DFT results

At the r2SCAN level, Cu3AgGe2Se2Te4 (P1) (remark: doubtful: the gap is so narrow that the bands may be crossed or inverted) shows a calculated band gap of 0.1 eV.
According to r2SCAN, PbGe$_2$Si$_2$ (Imm2, no. 44) has a calculated band gap of 0.0 eV.
At the HSE06+D3 level, LaHBrI (R3m, no. 160) (2 GPa) shows a calculated band gap of 4.3 eV.
At the r2SCAN level, LiZrSe2 (P-3m1) (+1.5% uniaxial strain along [0001], other dimensions held) shows a calculated band gap of 0.0 eV.
At the HSE06 level, ordered In$_{0.5}$GaAl$_{0.5}$O$_3$ (R-3, no. 148) ((0001) plane strained biaxially by -0.75%) shows a calculated band gap of 4.6 eV.
At the r²SCAN+D4 level, BaAl$_2$Se$_4$ (Cccm, no. 66) shows a calculated band gap of 3.6 eV.
According to GW (G₀W₀@r²SCAN), CuBC4N4 (P-43m) has a calculated band gap of 5.2 eV.
At the HSE06 level, Sr$_2$ZnTe$_2$F$_2$ (P-4m2, no. 115) (ε$_{biax}$ = +3.6% in the (100) plane, all other strains zero) shows a calculated band gap of 2.1 eV.
According to HSE06, germanous oxide (I4/m, no. 87) has a calculated band gap of 2.2 eV.
At the N12 level, chalcopyrite zinc germanium dinitride shows a calculated band gap of 2.0 eV. Experiment gives ZnGeN2 (Pna21) a band gap of 3.2 eV.
According to PBEsol, thallium bismuth disulfide (R-3m, no. 166) (2 GPa) has a calculated band gap of 0.0 eV. Measurements on TlBiS2 (R-3m) at ambient pressure find a band gap of 0.4 eV.
At the PBEsol+SOC level, TiCoIrAl (Pmmm, no. 47) (constrained to the TiCoNiAl lattice) shows a calculated band gap of 0.0 eV.
At the r2SCAN level, ordered Mg$_{0.2}$Cd$_{0.8}$S$_{0.4}$Se$_{0.6}$ (Imm2, no. 44) ((001) plane strained biaxially by -1.5%) shows a calculated band gap of 1.5 eV.
According to DD-r²SCANH, K$_2$CaH$_3$F (Immm, no. 71) ((001) plane strained biaxially by +0.5%) has a calculated band gap of 6.4 eV.
According to HSE06, MoSi2-type Ti2Pd (I4/mmm) (-1.5% biaxial strain in the (110) plane) has a calculated band gap of 0.0 eV.
According to DD-r²SCANH, ordered Cd$_{0.5}$Mg$_{0.25}$Zn$_{0.25}$S$_{0.5}$Se$_{0.5}$ (Pm, no. 6) has a calculated band gap of 2.9 eV.